Computed values

DFT (r2SCAN) run on Pb2AlBiO6 (lead aluminum bismuth oxide) (Fm-3m) finished: atomic volume = 12.8 Å³ per atom